Computed values

KNaTeO3·3H2O (space group P31c) by r2SCAN shifted to the HSE06 gap → direct absorption onset at α = 1 μm⁻¹ 5.89 eV, theoretical onset energy in excess of the band gap Eg 0.43 eV, direct absorption onset at α = 10 μm⁻¹ 6.04 eV, coefficient of direct absorption for 589 nm light 0.00 per μm, theoretical maximum power conversion efficiency of a 0.5 μm thick solar cell from direct absorption 0.0 %
ZnC2S2O6F6 (space group R-3) by r2SCAN+rVV10 shifted to the HSE06 gap → direct absorption onset at α = 1 μm⁻¹ 8.38 eV, theoretical onset energy in excess of the band gap Eg 0.24 eV, direct absorption onset at α = 10 μm⁻¹ 8.69 eV, coefficient of direct absorption for 589 nm light 0.00 per μm, theoretical maximum power conversion efficiency of a 0.5 μm thick solar cell from direct absorption 0.0 %
barium chromium niobium oxide Ba2CrNbO6 (space group P63/mmc) by r2SCAN+U shifted to the HSE06 gap → direct absorption onset at α = 1 μm⁻¹ 3.40 eV, theoretical onset energy in excess of the band gap Eg 0.15 eV, direct absorption onset at α = 10 μm⁻¹ 3.57 eV, coefficient of direct absorption for 589 nm light 0.00 per μm, theoretical maximum power conversion efficiency of a 0.5 μm thick solar cell from direct absorption 1.7 %
barium vanadium oxide BaV2O6 (space group C2/m) by r2SCAN shifted to the HSE06 gap → direct absorption onset at α = 1 μm⁻¹ 4.08 eV, theoretical onset energy in excess of the band gap Eg 0.16 eV, direct absorption onset at α = 10 μm⁻¹ 4.29 eV, coefficient of direct absorption for 589 nm light 0.00 per μm, theoretical maximum power conversion efficiency of a 0.5 μm thick solar cell from direct absorption 0.0 %
CdB12H12 (space group Cc) by r2SCAN+rVV10 shifted to the HSE06 gap → direct absorption onset at α = 1 μm⁻¹ 4.79 eV, theoretical onset energy in excess of the band gap Eg 0.16 eV, direct absorption onset at α = 10 μm⁻¹ 5.07 eV, coefficient of direct absorption for 589 nm light 0.00 per μm, theoretical maximum power conversion efficiency of a 0.5 μm thick solar cell from direct absorption 0.0 %
Sr2AgF8 (space group Immm) by r2SCAN shifted to the HSE06 gap → direct absorption onset at α = 1 μm⁻¹ 2.90 eV, theoretical onset energy in excess of the band gap Eg 0.06 eV, direct absorption onset at α = 10 μm⁻¹ 2.90 eV, coefficient of direct absorption for 589 nm light 0.00 per μm, theoretical maximum power conversion efficiency of a 0.5 μm thick solar cell from direct absorption 5.8 %
SrZn2WN4 (space group I-42m) by r2SCAN shifted to the HSE06 gap → direct absorption onset at α = 1 μm⁻¹ 3.22 eV, theoretical onset energy in excess of the band gap Eg 0.30 eV, direct absorption onset at α = 10 μm⁻¹ 3.45 eV, coefficient of direct absorption for 589 nm light 0.00 per μm, theoretical maximum power conversion efficiency of a 0.5 μm thick solar cell from direct absorption 2.4 %
rhombohedral Ca3SiO5 (space group R3m) by r2SCAN shifted to the HSE06 gap → direct absorption onset at α = 1 μm⁻¹ 5.48 eV, theoretical onset energy in excess of the band gap Eg 0.66 eV, direct absorption onset at α = 10 μm⁻¹ 6.83 eV, coefficient of direct absorption for 589 nm light 0.00 per μm, theoretical maximum power conversion efficiency of a 0.5 μm thick solar cell from direct absorption 0.0 %